Crystal; Symmetry; Case; Theory; Remark; Result
Mg₂Al₂S₂Se₃; P3̄m1; -1.5% [11̄00] uniaxial strain; HSE06+D3; -; computed E_gap 2.25 eV
SrMg6Al2; P4/mmm; -; r2SCAN meta-GGA; -; near-Fermi-level density of states (DOS, window half-width ≈ 0.2 eV) 0.350 states/eV per atom
ordered In₀.₈Al₀.₂As₀.₂Sb₀.₈; R3m; -; r2SCAN meta-GGA; -; V/N 32.7 A^3/atom
ZrTi₂O; Cmmm; -; DFT (PBEsol); -; near-Fermi-level density of states (DOS, window half-width ≈ 0.4 eV) 0.617 states/eV per atom
TiWGe; I4mm; -; DFT (PBEsol); -; "ρ × λ (directional average) 18.31 10⁻¹⁶ Ω m²; ρλ perpendicular to the c-axis 20.84 10⁻¹⁶ Ω m²; c-axis resistivity scaling figure of merit (ρ_0λ) 14.73 10⁻¹⁶ Ω m²; ν (Hill average) 0.277; speed of sound (longitudinal, polycrystalline) 5.501 km s⁻¹; isotropic aggregate V_S 3.055 km s⁻¹"
RuCu₂Al₃; P3̄m1; -; PET-MAD-S 1.6 (machine-learned potential); -; minimum optical phonon frequency ω_min at the Γ point (imaginary modes negative) 123.1 1/cm
ZrAl2Ga; P4/mmm; -; r2SCAN meta-GGA; -; "300 K lattice-scattering resistivity in the basal plane 13.76 μΩ·cm; phonon-limited resistivity along the c axis at 300 K 12.48 μΩ·cm; λ_e-ph 0.545; electronic mean free path ℓ at 300 K 7.304 nm"
Sc₆BiSbPS₃; C2; -; HSE06 hybrid DFT; -; V/N 20.5 A^3/atom
K₂AgRhF₆; Fm3̄m; -; DD-r2SCANH; doubtful: the step to a band edge, which was taken from another method's bands, may not hold here; computed E_gap 5.48 eV
AgMnInTe₃; P1; -3% biaxial strain parallel to (100); r2SCAN meta-GGA; -; "largest Ag–ligand distance in the first coordination shell 2.796 Å; perpendicular strain ε_⊥ along the (100) normal 3.610 %"
HgSc₄Sb₄S; R3m; -; DFT (PBEsol); -; formation enthalpy -0.39 eV per atom
half-Heusler HfPtGe; -; -; r2SCAN meta-GGA; -; "length of lattice vector a 6.138 Å; ρ 12.82 g/cc; mean nearest-neighbour distance 2.658 Å; min. NN distance for Pt 2.658 Å"
ordered Mg₀.₂₅Cd₀.₂₅Hg₀.₂₅Zn₀.₂₅O; Cm; -; DFT (PBEsol); -; "isotropic aggregate V_S 1.812 km s⁻¹; Θ_D (elastic) 253.4 K"
Ag₂CuAl₃; Cmmm; -; rev-vdW-DF2; -; V/N 16.0 A^3/atom
ordered CoGa₀.₅Al₀.₅; Fm3̄m; -; PBEsol+DMFT; -; "largest screened d-shell local moment in the paramagnetic phase 0.179 μB; largest instantaneous d-shell moment m_inst 1.342 μB; quasiparticle mass enhancement 1/Z 1.431"
InPb; P4/mmm; -; HISS; -; V/N 28.9 A^3/atom